Simulation summary

r2SCAN on HSE06 geometries run on 4H-SiC (P63mc), B on Si's site next to Mg on Si's site, 4H polytype, charge 0, spin 3/2, on the quasi-cubic site of Si and the quasi-cubic site of Si, about C1 symmetry (remark: such values missed their lab check; the ground state is unsure; not corrected for spin contamination; values under 150 MHz may be the supercell's) finished: spin-spin contribution to the zero-field splitting D = -356 MHz, unsigned ZFS E value (electron spin dipolar term only) = 89 MHz
PBEsol on HSE06 geometries run on diamond (carbon), substitutional lithium, charge -1, spin 1, about Cs symmetry (remark: such values missed their lab check; not corrected for spin contamination) finished: spin-spin contribution to the zero-field splitting D = 1691 MHz, unsigned ZFS E value (electron spin dipolar term only) = 455 MHz